Calculated properties

crystal, space group, system, functional, result
(110) VNi2Ga surface, "Fm-3m, no. 225", thickness t = 4.0 Å, LDA, density of states within about 0.2 eV of the Fermi level 0.888 states/eV per atom
MgCoCrS4, Imma, "P substituting for S (next to 2 Co, 1 Cr and 1 Mg), 1 in 16", PBEsol, substitution energy 1.48 eV